Computed values

At the PBEsol ΔSCF on r²SCAN+rVV10 geometries level, a surface Mo atom (bonded to 10 Mo, and to 2 C of the adsorbate; level with the adsorbate-free surface's top heavy atom) beside the adsorbed product of the step W(CO)6 → W(CO)5* + CO* on Mo(110) (clean surface) (adsorbate coverage of 0.89 per nm²) (remark: its lab check passed, but had no case like this; the product may have lower forms) shows a Mo 3d5/2 core-electron binding energy (CEBE) from E_F on a scale anchored to one measured line of 227.57 eV and a XPS chemical shift of Mo 3d5/2 from the substrate component of -0.32 eV.